With HSE06 ΔSCF on r²SCAN geometries, we obtain for a Zn atom (neighbours O at 1.97, 2.02 and 2.10 Å; H at 1.68 Å; nearest metal Ga at 3.01 Å; 1.68 Å from the defect) at interstitial H (charge -1; as H on metal; nearest metals Zn at 1.7 Å, Ga at 1.9 Å, Ga at 2.8 Å, In at 2.8 Å and Zn at 2.9 Å) in amorphous indium gallium zinc oxide with an atomic ratio of In:Ga:Zn = 1:3:6 (remark: not checked against measurements; a learned potential made the glass; usually not the lowest form at this charge; without the cell's charged background, about 0.2 eV higher per unit of positive charge) a ΔE<sub>B</sub>(Zn 2p) with respect to the pristine-film Zn average of 0.06 eV.
Calculations on a Zn atom (neighbours O at 1.91, 1.96, 2.03 and 2.05 Å; nearest metal Zn at 2.80 Å) in a-Ga-Zn-O (cation ratio Ga:Zn = 1:1) (defect-free, quenched sample 7) with HSE06 ΔSCF on r²SCAN geometries (remark: not checked against measurements; a learned potential made the glass) yield a ΔE<sub>B</sub>(Zn 2p) with respect to the pristine-film Zn average of -0.06 eV.